DFT results

Calculations on Pb15NiS32 (C2) with hybrid DFT (HSE06) yield a V/N of 23.9 Å3/atom.
Calculations on Zr8Tl5C6 (P2/m) with DFT (r2SCAN) yield a calculated density of 8.68 g/cm3, a formation energy with respect to competing phases of 83 meV/atom, an energy of cohesion of 6.02 eV/atom and an electronic DOS g(EF) of 0.29 per eV per atom.